* AlN(10-10), with one OH on each top Al and one H on each top N, W atom (in F6W; bonded to 6 F, and to O of the surface) of reacted WF6 (turned into F6OW (with O from the slab, on Al)), coverage 1.08 per nm²: HSE06 ΔSCF on r²SCAN+rVV10 geometries (remark: its lab check passed, but had no case like this; the surface is metastable, as it has a lower form; its calibration, in a metal, may not carry over; other products may be lower; less sure, as electrons probably drifted into a level that the hole pulls down; functionals disagree widely; less sure for a transition metal in a compound) W 4f7/2 core-level binding energy (CLBE, from the surface's pre-adsorption vacuum level, aligned to one measured peak) 42.65 eV
* TiSi2 (Fddd), Mg randomly substituted for Ti, 6.2 per 100 lattice sites, or 19% of the Ti sites, atoms at rest, averaged over directions: PBEsol + Kubo-Greenwood residual (zero-temperature) resistivity 105 μΩ-cm, specific residual resistivity of the defects ρ_0/c 17 μΩ cm per % of sites
* hydroxylated wurtzite ZnO(0001) (5.6 bridging OH/nm²), surface Zn atom (bonded to 4 O; 1.3 Å below the adsorbate-free surface's top heavy atom) beside intact adsorbed SiMe3(NMe2), coverage 0.92 per nm²: HSE06 ΔSCF on r²SCAN+rVV10 geometries (remark: its lab check passed, but had no case like this; the slab has an unscreened polarization field; the slab's own field lowers the top's lines by roughly 0.2 eV against the substrate's; a bond of the surface opens) Zn 2p3/2 BE shift from the substrate signal 0.33 eV
* monoclinic HfO2, complex of C incorporated on the O sublattice and Zr incorporated on the Hf sublattice (C_O–Zr_Hf), charge +3, spin 1/2, on the O site with 3 Hf at a mean 2.08 Å, about C1 symmetry, nucleus: Hf with 7 O at 2.07 to 2.20 Å, 2.91 Å from the atom with the most spin: PBEsol on HSE06 geometries (remark: the isotropic part lacks core polarization) isotropic hyperfine coupling constant of ¹⁷⁷Hf 16.4 MHz, ¹⁷⁷Hf anisotropic hyperfine parameter b (A∥ = a + 2b) 2.04 MHz
* argutite (GeO2), complex of Ga incorporated on the Ge sublattice and the O vacancy (Ga_Ge–V_O), in its lowest form at each charge: r²SCAN (remark: not checked against measurements) lowest of the three principal elastic dipole components, charge -1, Fermi level pinned to the VBM (positive = lattice dilation) 0.2 eV, P_2 (principal elastic dipole components ordered P_1 ≤ P_2 ≤ P_3, positive = expansive), q = -1, E_F = E_VBM 5.5 eV, highest principal component of the elastic dipole tensor, P_max (charge state -1, Fermi level at the valence band maximum, positive for expansion of the host) 8.9 eV
* clean Ge(001)-2×1, reaction Si3H8(g) → Si3H7* + H* (dissociative adsorption) at the two atoms of one dimer (bare Ge and bare Ge), 2.56 nm² cell: transition-state theory on RPBE//r²SCAN+rVV10 (remark: r2SCAN+rVV10 missed its lab check on barriers) log10(rate/s⁻¹) per free site from the gas at 1 Torr, 300 °C -7.4, log10(rate/s⁻¹) per free site from the gas at 1 Torr, 400 °C -6.3, log10(rate/s⁻¹) per free site from the gas at 1 Torr, 500 °C -5.5
* 2D Ga2Te3 monolayer of the α-In2Se3 structure type, in a form with both metals fourfold, on its own relaxed lattice: GGA-PBEsol (remark: not checked against measurements; the gap closes away from the polar form, so it's sensitive to the k-mesh; the polar form is unstable) relative energy with respect to the polar structure -50.32 meV per 5-atom cell
* Zr-doped layered hexagonal AlN with charge-compensating cation vacancies (Zr on 6.25%, vacancies on 2.08% of cation sites), layers held flat, clamped to the wurtzite phase's (0001) plane at -3% biaxial strain, one quasi-random Al44Zr3N48 cell: HSE06 on r²SCAN+rVV10 geometries (remark: not checked against measurements) total energy difference with respect to the wurtzite-phase film 543.0 meV per formula unit
* aq. H2O2 oxidation of GeH2(OH)-SeGeH3 (Ge-Se bond, GeSe cluster model), 3 further explicit waters, etchant at 1 mol/L, multistep oxidation: r²SCAN-D4/SMD//B3LYP-D4 (remark: this method missed its lab check) Gibbs free energy change from the separated reactants to the product complex at 25 °C -173.6 kJ mol⁻¹
* amorphous In-Ga-Zn-O (In:Ga:Zn = 2:3:1), Ga atom (bonded to 4 O; to 5 O without the defect; 3.78 Å from the defect) at interstitial H (charge -1; as a hydroxyl; nearest metals Ga at 2.3 Å, Zn at 2.5 Å, In at 2.6 Å, Ga at 3.1 Å and In at 3.1 Å): r²SCAN (remark: such values missed their lab check; a learned potential made the glass; metals trap two of the electrons, and in HSE06 such forms are almost never as stable as charge +1; includes a lasting rearrangement of the glass) gallium-71 quadrupolar coupling C_Q 19.7 MHz, asymmetry parameter of the nuclear quadrupole interaction 0.34
* amorphous In-Ga-O with In:Ga = 1:1, In atom (bonded to 5 O; 3.30 Å from the defect) at an O vacancy holding two H (charge 0; as two H on metals; the missing O was bonded to 3 Ga; nearest metals Ga at 1.6 Å, Ga at 2.1 Å, Ga at 2.4 Å, In at 3.3 Å and Ga at 3.4 Å): LAK on r²SCAN geometries (remark: such values missed their lab check, which had only other elements; a learned potential made the glass; includes a lasting rearrangement of the glass) ¹¹⁵In nuclear quadrupole coupling constant (C_Q) -169 MHz
* SiO2 on Si0.5Ge0.5(001) strained to Si, Si atom (bonded to 3 O at 1.62 to 1.65 Å and 1 Si at 2.56 Å; 1.3 Å from the defect's centre; 1.7 Å into the amorphous SiO2 from the interface) at an O vacancy (charge 0; 2.2 Å into the amorphous SiO2 from the interface) in a stack: HSE (remark: one small model of the interface; the alloy is an ordered stand-in) IAO-derived net atomic charge q(Si) in the ground state 1.39 e
* sapphire (Al2O3), Bi on Al's site, net spin 0 μB at charge 0 and 1 μB at charge -1: DD-r²SCAN (remark: such values missed their lab check) vertical photoluminescence energy for electron capture at charge 0 0.33 eV, vertical photoionisation energy for electron release from charge state -1 3.71 eV, photon energy of vertical emission on hole capture at charge -1, if radiative 6.44 eV, E_opt (vertical), hole photoionization to the valence band from charge 0 9.81 eV
* amorphous Ga-Zn oxide (Ga:Zn = 5:1), O atom (bonded to 2 Ga and 1 Zn; 3.31 Å from the defect) at interstitial H (charge +1; as a hydroxyl; nearest metals Ga at 2.3 Å, Ga at 2.8 Å, Ga at 2.9 Å, Zn at 2.9 Å and Ga at 3.1 Å): HSE06 on r²SCAN geometries (remark: such values missed their lab check; a learned potential made the glass; the sign means little, as η is near 1) ¹⁷O NMR quadrupolar coupling parameter C_Q 6.25 MHz
* B-doped silica glass with B/Si = 4/15 (simulated as Si30B8O72), reaction B-O + H2 → B-H + H-O of one molecule with one B-O bond, at one 1.37 Å bond picked for a low transition state, with the attacked B bonded to 3 O, and the leaving O to 1 B and 1 Si at an angle of 125° to the bond, in the product: r²SCAN+rVV10 (remark: the glass is a bond-switching model; the attacked bond doesn't fully break) net atomic charge on the attacked B (Bader) 2.28 e, Bader charge q(O) of the leaving atom -1.46 e, net Bader charge on the reacting molecule's attacking H -0.64 e, Bader effective charge of the H atom that undergoes transfer 0.66 e
* the reaction SiClN(C(CH3)(NCH(CH3)2))(CH(CH3)2)* → SiN(C(CH3)(NCH(CH3)2))(CH(CH3)2)* + Cl* on Ni/Si-terminated NiSi(010) (axes b < a < c): harmonic transition-state theory on rev-vdW-DF2 (remark: this method missed its lab check on barriers; the surface itself rearranges) 300 °C reverse rate constant per site at unit coverages, log10(k/s⁻¹) 3.0